Computed values

Within PBEsol, trigonal GaB3N3As (No. 156) is found to have an atomic volume of 9.1 Å3/atom.
rhombohedral ZnSc2SnO6 (No. 146) was studied in MACE-MPA-0 (machine-learned potential), where its formation energy per atom equals -2.65 eV/atom.
CrTa4NbB6 (P2/m) (on the lattice of CrTa4NbC6) was studied in PET-OMat-S (machine-learned potential), where its G_VRH equals 178.2 GPa, its polycrystalline Young's modulus (Hill) equals 452.1 GPa, its VRH Poisson's ratio equals 0.268, its longitudinal acoustic velocity (polycrystalline average) equals 6.908 km s⁻¹, its transverse elastic wave velocity in the polycrystal equals 3.889 km s⁻¹ and its θ_D from the mean sound velocity equals 579.9 K.
Within PET-OMat-S (machine-learned potential), Ru3Ir2NiAl2 (P4/mmm) is found to have an elastic constant C44 of 170.9 GPa, a VRH Poisson's ratio of 0.258, a longitudinal acoustic velocity (polycrystalline average) of 5.801 km s⁻¹, a transverse elastic wave velocity in the polycrystal of 3.311 km s⁻¹ and a θ_D from the mean sound velocity of 459.9 K.
cubic Pd2MnGa (No. 225) (constrained to the Co2MnGa lattice) was studied in r²SCAN+SOC, where its magnetic moment equals 0.99 μ_B/atom.
Within r²SCAN+rVV10, Ga2B2N3Sb (P3m1) is found to have a formation energy per atom of -0.05 eV/atom.
Within PBEsol, monoclinic NaHS (No. 11) is found to have an atomic volume of 16.6 Å3/atom.
In3B3N4P2 (Amm2) was studied in r²SCAN+D3(BJ), where its formation energy per atom equals -0.01 eV/atom.
Within HSE06, orthorhombic Sc2S3 (No. 70) (at 1.5 gigapascals) (remark: doubtful) is found to have an average electron effective mass of 0.43 m_0.
Within HSE06, hexagonal FeMg6Ge2 (No. 189) (biaxially strained by -1.5% in the (11-20) plane) is found to have a magnetic moment of 0.31 μ_B/atom.
Ta4RhIn (I422) was studied in r2SCAN, where its density of states within about 0.2 eV of the Fermi energy equals 0.905 states/eV per atom.
Within RPA@r²SCAN, rhombohedral TiB2 (No. 166) is found to have a formation energy per atom of -0.66 eV/atom. Experimentally, TiB2 (P6/mmm) has a formation enthalpy of -292.9 kJ/mol, or -1.012 eV/atom (298 K).
Within HSE06, SiC2N4 (Pn-3m) (+3% biaxial strain in the (001) plane, other dimensions held) (remark: doubtful) is found to have a hole effective mass m_h* harmonically averaged over directions of 0.889 m_0.
Within HSE06, trigonal ordered Mg0.5Zn1.5BeTe3 (No. 156) is found to have a formation energy per atom of -0.59 eV/atom.
Within rev-vdW-DF2, SnPt2Se6 (C2/m) (+1% uniaxial strain along [010]) is found to have a computed E_g (direct) of 0.797 eV.
trigonal CoAg2CuSn4 (No. 156) was studied in r2SCAN, where its computed energy gap equals 0.00 eV.